amorphous Ga₂O₃, 12 O atoms (those within 4 Å of the defect) at an O vacancy (charge +2; the missing O was bonded to 3 Ga; nearest metals Ga at 1.9 Å, Ga at 2.0 Å, Ga at 2.1 Å, Ga at 2.7 Å and Ga at 2.9 Å)
functional: r²SCAN
remark: not checked against measurements; a learned potential made the glass; without the cell's charged background, about 0.2 eV higher per unit of positive charge
mean initial-state O 1s core-level shift (CLS) in binding energy vs. the same atoms without the defect: 0.12 eV